Computed values

- ZrCo2Ge (P6_3/mmc): r2SCAN mean atomic volume 14.5 Å³/atom
- AuCsF2 (I4/mcm): r2SCAN enthalpy of formation -1.85 eV atom⁻¹
- BeCo2Fe (Fm-3m): r2SCAN mean atomic volume 10.1 Å³/atom
- PtCo4 (P-3m1): r2SCAN enthalpy of formation 0.05 eV atom⁻¹
- NiK2S2 (I4/mmm): HSE06 calculated band gap 2.72 eV
- MoCdTeO6 (P-42_1m): r2SCAN+rVV10 compression modulus 68 GPa
- Ca2CN2I2 (C2/m): HSE06 calculated band gap 4.95 eV
- SnMn2O4 (Imma): r2SCAN+U mean atomic volume 12.6 Å³/atom
- Fe2O5P (C2/c): HSE06 enthalpy of formation -2.05 eV atom⁻¹
- Al4Ni2MgSc (Amm2): r2SCAN mean atomic volume 15.6 Å³/atom
- ReVSc (Imma): r2SCAN modulus of rigidity (G) 40.2 GPa, E 111 GPa
- BaHI (P4/nmm): HSE06 calculated band gap 3.67 eV
- TiThCl8 (C2): HSE06 calculated band gap 3.55 eV
- La7Os4C9 (C2/m): r2SCAN magnetic moment per atom 0.00 μ_B/atom
- InK3BrCl3 (Pm-3m): r2SCAN magnetic moment per atom 0.00 μ_B/atom
- Rb3AuPb4 (Pmmn), species: O2: r2SCAN+rVV10 energy release (−ΔE) on reactive uptake of O2 5.63 eV per molecule, first-step O2 uptake by mass 3.7 %
- BeLi4TeI4 (P3m1): r2SCAN mean atomic volume 26.1 Å³/atom
- MoFeI5 (Cmme), double counting: following, kelvin: 600: PBEsol+DMFT at 600 K share of the density of states projected onto magnetic ions at the poorer gap edge in dynamical mean-field theory (0 if there is no gap or a wide band sets it) 0.0 %
- Mn2Cu3O6 (C2/m): r2SCAN+rVV10 enthalpy of formation -1.33 eV atom⁻¹
- Tl2Cd2BaK (P6_3/mmc): r2SCAN magnetic moment per atom 0.07 μ_B/atom
- VNa3O4 (P-43n): r2SCAN enthalpy of formation -2.29 eV atom⁻¹ [lab value: VNa3O4 (phase not stated): formation enthalpy -1757.9 kJ/mol (298 K)]
- Ti3ZnGa4Al2 (Cmmm): r2SCAN magnetic moment per atom 0.00 μ_B/atom
- Nb3Na2B14 (P6/mmm): PBE enthalpy of formation -0.23 eV atom⁻¹
- V4Fe2O13 (C2/m): r2SCAN+U enthalpy of formation -1.98 eV atom⁻¹